Simulation summary

With DFT-PBEsol, we obtain for the (110) facet of tetragonal Ag5Zr3 (P4/mmm) (film thickness 4.7 Å) a N(E) within ~0.2 eV of E_F of 0.834 states/eV per atom.
With HSEsol, we obtain for the (10-10) facet of rhombohedral Ga4NiCo2Ir (R-3m) (film thickness 3.6 Å) a N(E) within ~0.2 eV of E_F of 0.355 states/eV per atom, a spin polarization around the Fermi energy of 8.99 % and a maximum local spin moment of 2.025 μB.
Calculations on a (11-20) film of Ti2O3 (about 8 Å thick, with Se for the outermost O) with HSEsol yield a N(E) within ~0.2 eV of E_F of 0.373 states/eV per atom.
Calculations on the (100) facet of tetragonal AgAuZr2 (I4/mmm) (film thickness 10.6 Å) with r2SCAN+SOC yield a N(E) within ~0.2 eV of E_F of 1.185 states/eV per atom.
With PBEsol+SOC, we obtain for the (110) facet of monoclinic Al4CuCo3 (P2/m) (film thickness 4.6 Å) a N(E) within ~0.2 eV of E_F of 0.773 states/eV per atom, a maximum local spin moment of 0.616 μB and a magnitude of the largest atomic orbital magnetic moment of 0.035 μB.
Calculations on the (11-20) facet of hexagonal WNb2HfN4 (P-6m2) (film thickness 4.5 Å) with DFT-PBEsol yield a N(E) within ~0.2 eV of E_F of 0.411 states/eV per atom.
With DFT-r2SCAN, we obtain for the (001) facet of tetragonal WSc (P4/nmm) (film thickness 22.5 Å) a N(E) within ~0.2 eV of E_F of 0.748 states/eV per atom.
Calculations on hexagonal InPtCe (P-62m) with OFR2 yield a N(E) within ~0.2 eV of E_F of 2.098 states/eV per atom.
Calculations on Ag3Al5 (P4/mmm) with MVS yield a N(E) within ~0.2 eV of E_F of 0.337 states/eV per atom.
Calculations on the (001) facet of orthorhombic FeV11 (Immm) (film thickness 12.4 Å) with DFT-HSE06 yield a N(E) within ~0.2 eV of E_F of 0.857 states/eV per atom.
Calculations on trigonal NbZrCAs (P-3m1) with DFT-HSE06 yield a N(E) within ~0.2 eV of E_F of 0.170 states/eV per atom.
Calculations on the (010) facet of orthorhombic Mo3Ti (Cmmm) (film thickness 6.7 Å) with r2SCAN+SOC yield a N(E) within ~0.2 eV of E_F of 1.242 states/eV per atom.
With DFT-PBEsol, we obtain for the (100) facet of tetragonal Co4CaAs2 (P42/mnm) (film thickness 14.4 Å) a N(E) within ~0.2 eV of E_F of 1.051 states/eV per atom, a spin polarization around the Fermi energy of -11.12 % and a maximum local spin moment of 1.358 μB.
With DFT-HSE06, we obtain for the (110) facet of tetragonal Al5Co4Ta (P4/mmm) (film thickness 4.0 Å) a N(E) within ~0.2 eV of E_F of 0.409 states/eV per atom.
With DFT-PBEsol, we obtain for the (100) facet of tetragonal CuTaTi (P4/nmm) (film thickness 8.0 Å) a N(E) within ~0.2 eV of E_F of 0.956 states/eV per atom.
Calculations on the (11-20) facet of rhombohedral Ga2IrBa (R-3m) (film thickness 4.3 Å) with HSE12 yield a N(E) within ~0.2 eV of E_F of 0.512 states/eV per atom.
With DFT-PBEsol, we obtain for the (110) surface of CaLaZn (I4mm) (7.6 Å film) a N(E) within ~0.2 eV of E_F of 1.220 states/eV per atom.
Calculations on a (110)-cut slab of InAgPtSc (about 12 Å thick, with lithium in place of the outermost silver) with DFT-r2SCAN yield a N(E) within ~0.2 eV of E_F of 0.510 states/eV per atom.
Calculations on the (0001) surface of Ag3Zn3In (P63/m) (4.6 Å film) with DFT-PBEsol (remark: doubtful) yield a N(E) within ~0.2 eV of E_F of 0.530 states/eV per atom.
Calculations on the (10-10) facet of trigonal SnAg6Sr2 (P-3m1) (film thickness 10.3 Å) with vdW-DF2 yield a N(E) within ~0.2 eV of E_F of 0.456 states/eV per atom.
With DFT-PBEsol, we obtain for the (110) facet of cubic CoFeMnV (F-43m) (film thickness 6.0 Å) (remark: doubtful) a N(E) within ~0.2 eV of E_F of 0.817 states/eV per atom, a spin polarization around the Fermi energy of -26.19 % and a maximum local spin moment of 2.772 μB.
With MGGAC, we obtain for the (110) surface of MgYCu2 (Fm-3m) (11.6 Å film) a N(E) within ~0.2 eV of E_F of 0.730 states/eV per atom.
Calculations on rhombohedral Ga2Zn2Pt2Mg (R-3m) with DFT-PBEsol yield a N(E) within ~0.2 eV of E_F of 0.233 states/eV per atom, a G_Hill of 39.50 GPa, a Young's modulus E in the Hill approximation of 107.3 GPa, an elastic constant C11 of 227.0 GPa, an elastic constant C12 of 144.1 GPa and an elastic constant C13 of 53.84 GPa.
With DFT-r2SCAN, we obtain for the (100) facet of orthorhombic Sn3Au3K (Pmmn) (film thickness 7.0 Å) (remark: doubtful: the k-mesh, or the interpolation on it, may be too coarse) a N(E) within ~0.2 eV of E_F of 0.333 states/eV per atom.